Calculated properties

DFT (r2SCAN) run on a Si vacancy with added 2 H near the interface of SiO2 on the polar faces of 4H-SiC, 0.7 Å into the 4H-SiC from interface 1, the Si face, (0001), of 4H-SiC against SiO2 (remark: one site in one model; shallow levels aren't counted; a broken-symmetry spin state) finished: most stable defect charge state at the valence-band edge of 4H-SiC = 0.00 e, stable charge q for a Fermi energy at the 4H-SiC conduction-band edge = -2 e